Formula & System & Functional & Remark & ¹⁷O NMR quadrupolar coupling parameter C_Q [MHz] \\
\hline
low-density a-InGaZnO4 (ρ = 5.24 g/cm³) & O atom (bonded to 1 In and 2 Zn; 3.70 Å from the defect) at an O vacancy (charge +2; the missing O was bonded to 1 Ga and 3 Zn; nearest metals Zn at 1.8 Å, Ga at 2.0 Å, Zn at 2.8 Å, Zn at 2.8 Å and In at 3.5 Å) & HSE06 on r2SCAN geometries & such values missed their lab check; a learned potential made the glass; includes a lasting rearrangement of the glass & 5.23 \\